{"compound": "Ni₃In", "space_group": "P6₃/mmc, hexagonal", "system": "gold dopant on a nickel site, 1-in-18 replacement", "method": "HISS", "remark": "doubtful: the cells may differ in a second way, such as a distortion that only some of them made, so their differences needn't come from the stated change", "density of states within about 0.4 eV of the Fermi level [states/eV per atom]": 0.240, "spin polarisation near the Fermi level [%]": -7.34, "net spin moment of the cell [μB]": 15.2, "largest spin moment on one atom [μB]": 0.981}
{"compound": "Pt₃S₂Se₂Te₂", "space_group": "Cm, monoclinic", "system": "neutral native sulfur interstitial, calculated in a cell of 36 atoms", "method": "HSEsol", "density of states within about 0.4 eV of the Fermi level [states/eV per atom]": 0.154}
{"compound": "ZrNb2N3", "space_group": "P-6m2", "system": "S substituting for N (site 1 of 3), 1 in 24", "method": "DFT-LDA", "density of states within about 0.4 eV of the Fermi level [states/eV per atom]": 0.315}
{"compound": "TaVSi", "space_group": "P6̄2m, hexagonal", "system": "neutral vanadium antisite on the tantalum site, calculated in a cell of 27 atoms", "method": "r2SCAN meta-GGA", "remark": "doubtful", "density of states within about 0.4 eV of the Fermi level [states/eV per atom]": 0.431, "spin polarisation near the Fermi level [%]": -22.91, "net spin moment of the cell [μB]": 11.13, "largest spin moment on one atom [μB]": 1.323}
{"compound": "Pt₂Se₃Te", "space_group": "P1, triclinic", "system": "neutral platinum antisite on the tellurium site (site 2 of 2), calculated in a cell of 36 atoms", "method": "HISS", "density of states within about 0.4 eV of the Fermi level [states/eV per atom]": 0.095}
{"compound": "RhSn₂", "space_group": "Fm3̄m, cubic", "system": "antimony dopant on a tin site, 1-in-16 replacement", "method": "OFR2", "density of states within about 0.4 eV of the Fermi level [states/eV per atom]": 0.372}
{"compound": "Ti₅CuAl₄", "space_group": "P4/mmm, tetragonal", "system": "neutral copper antisite on the titanium site (site 2 of 3), calculated in a cell of 40 atoms", "method": "r2SCAN meta-GGA", "density of states within about 0.4 eV of the Fermi level [states/eV per atom]": 0.799}
{"compound": "La₄AsTe₇", "space_group": "P4̄m2, tetragonal", "system": "neutral tellurium monovacancy (site 3 of 5), calculated in a cell of 24 atoms", "method": "HSE06 hybrid DFT", "remark": "doubtful", "density of states within about 0.4 eV of the Fermi level [states/eV per atom]": 0.129}
{"compound": "MgYSc2O", "space_group": "P4/mmm", "method": "vdW-DF2", "density of states within about 0.4 eV of the Fermi level [states/eV per atom]": 0.802}
{"compound": "Ba₃Ta₂TiO₉", "space_group": "P3̄m1, trigonal", "system": "nitrogen dopant on an oxygen site (next to 2 Ta), 1-in-27 replacement", "method": "DFT (PBEsol)", "density of states within about 0.4 eV of the Fermi level [states/eV per atom]": 0.216}
{"compound": "MgNiAu₆", "space_group": "P4/mmm, tetragonal", "method": "r2SCAN+SOC", "density of states within about 0.4 eV of the Fermi level [states/eV per atom]": 0.463}
{"compound": "Zr2Si", "space_group": "I4/mcm", "system": "Cr substituting for Si, 1 in 8", "method": "DFT (PBEsol)", "density of states within about 0.4 eV of the Fermi level [states/eV per atom]": 0.824}